## amorphous oxide of In and Ga in the atomic ratio 1:5, Ga atom (bonded to 5 O at 1.90 to 1.96 Å), pristine, quenched model 8
r²SCAN results
remark: such values missed their lab check; a learned potential made the glass
⁷¹Ga NMR quadrupolar coupling parameter C_Q: 14.6 MHz
EFG tensor asymmetry: 0.86

## amorphous oxide of Ga and Zn in the atomic ratio 5:1, Ga atom (with a share of the trapped electrons; neighbours O at 1.82, 1.85, 1.90 and 1.91 Å; nearest metal Ga at 2.80 Å; 2.4 Å from the defect) at an O vacancy (charge 0; the missing O was bonded to 3 Ga; nearest metals Ga at 1.5 Å, Ga at 1.8 Å, Ga at 2.4 Å, Zn at 3.2 Å and Ga at 3.5 Å)
HSE06 on r²SCAN geometries results
remark: such values missed their lab check; a learned potential made the glass; the sign means little, as η is near 1
⁷¹Ga NMR quadrupolar coupling parameter C_Q: 18.2 MHz
EFG tensor asymmetry: 0.93

## amorphous oxide of Ga and Zn in the atomic ratio 1:1, Ga atom (bonded to 5 O at 1.85 to 2.18 Å), pristine, quenched model 5
HSE06 on r²SCAN geometries results
remark: such values missed their lab check; a learned potential made the glass
⁷¹Ga NMR quadrupolar coupling parameter C_Q: -18.1 MHz

## amorphous 2:3:1 indium-gallium-zinc oxide, Ga atom (bonded to 4 O; 3.90 Å from the defect) at interstitial H (charge +1; as a hydroxyl; nearest metals Ga at 2.4 Å, Ga at 2.5 Å, In at 2.7 Å, Ga at 2.9 Å and Ga at 3.0 Å)
HSE06 on r²SCAN geometries results
remark: such values missed their lab check; a learned potential made the glass
⁷¹Ga NMR quadrupolar coupling parameter C_Q: 17.7 MHz

## InGaZnO4 in the amorphous state, Ga atom (bonded to 4 O; 3.91 Å from the defect) at interstitial H (charge +1; as a hydroxyl; nearest metals Ga at 2.5 Å, Ga at 2.5 Å, In at 2.8 Å, In at 2.8 Å and Ga at 3.2 Å)
LAK on r²SCAN geometries results
remark: such values missed their lab check; a learned potential made the glass; includes a lasting rearrangement of the glass
⁷¹Ga NMR quadrupolar coupling parameter C_Q: 13.3 MHz

## amorphous oxide of Ga and Zn in the atomic ratio 2:1, Ga atom (bonded to 4 O; 3.59 Å from the defect) at an O vacancy holding one H (charge +1; as H on metal; the missing O was bonded to 2 Ga and 1 Zn; nearest metals Zn at 1.7 Å, Ga at 1.8 Å, Ga at 3.1 Å, Ga at 3.3 Å and Ga at 3.3 Å)
LAK on r²SCAN geometries results
remark: such values missed their lab check; a learned potential made the glass
⁷¹Ga NMR quadrupolar coupling parameter C_Q: -13.8 MHz

## amorphous 1:4:1 indium-gallium-zinc oxide, Ga atom (bonded to 4 O; 2.69 Å from the defect) at interstitial H (charge -1; as a hydroxyl; nearest metals Ga at 2.4 Å, Ga at 2.7 Å, In at 2.8 Å, In at 3.0 Å and Ga at 3.1 Å)
HSE06 on r²SCAN geometries results
remark: such values missed their lab check; a learned potential made the glass; metals trap two of the electrons, and in HSE06 such forms are almost never as stable as charge +1
⁷¹Ga NMR quadrupolar coupling parameter C_Q: -18.6 MHz

## amorphous oxide of In and Ga in the atomic ratio 2:1, Ga atom (bonded to 4 O; 3.95 Å from the defect) at an O vacancy (charge +2; the missing O was bonded to 2 In and 2 Ga; nearest metals In at 2.1 Å, Ga at 2.2 Å, In at 2.2 Å, Ga at 2.5 Å and Ga at 3.7 Å)
HSE06 on r²SCAN geometries results
remark: such values missed their lab check; a learned potential made the glass
⁷¹Ga NMR quadrupolar coupling parameter C_Q: 24.3 MHz

## amorphous In-Ga oxide (In:Ga = 1:1), Ga atom (bonded to 6 O; 3.34 Å from the defect) at interstitial H (charge +1; as a hydroxyl; nearest metals Ga at 2.5 Å, In at 2.6 Å, In at 2.9 Å, Ga at 3.1 Å and Ga at 3.2 Å)
HSE06 on r²SCAN geometries results
remark: such values missed their lab check; a learned potential made the glass
⁷¹Ga NMR quadrupolar coupling parameter C_Q: -26.5 MHz

## amorphous In-Ga-Zn oxide (In:Ga:Zn = 1:3:6), Ga atom (bonded to 4 O; 3.12 Å from the defect) at interstitial H (charge -1; as H on metal; nearest metals Zn at 1.6 Å, In at 2.2 Å, Zn at 2.6 Å, Ga at 2.7 Å and Ga at 3.1 Å)
HSE06 on r²SCAN geometries results
remark: such values missed their lab check; a learned potential made the glass; usually not the lowest form at this charge; includes a lasting rearrangement of the glass
⁷¹Ga NMR quadrupolar coupling parameter C_Q: -13.0 MHz